DFT results

With r2SCAN+rVV10, we obtain for Mg-substituted wurtzite BeO (50% cation-site substitution) (stress-free, one quasi-random Be24Mg24O48 cell) a mean Bader charge of Be of 1.76 e, a mean Bader charge of Mg of 1.73 e and a mean Bader charge of O of -1.75 e.

Calculations on polar o-ZrO2 with 9.38% of the cations replaced by Be and 4.69% of the O sites left vacant as compensation (stress-free, one quasi-random Zr29Be3O61 cell) with r2SCAN+rVV10 (remark: a more distorted form of the stress-free polar phase is lower) yield a mean Bader charge of Be of 1.76 e, a mean Bader charge of Zr of 2.68 e and a mean Bader charge of O of -1.36 e.